Computed values

Crystal	Symmetry	Method	Isotropic shear modulus μ (Hill approximation) [GPa]	Aggregate Young's modulus Y (VRH) [GPa]	Single-crystal elastic constant C11 [GPa]	Single-crystal elastic constant C12 [GPa]	Single-crystal elastic constant C13 [GPa]	Single-crystal elastic constant C33 [GPa]
CsNaSb	I4/mmm	PET-MAD-S 1.6 (machine-learned potential)	8.96	21.70	34.26	-1.00	4.41	28.53
YScCu	P4/nmm	PET-OMAD-S (machine-learned potential)	24.99	66.42	81.56	56.84	46.39	124.8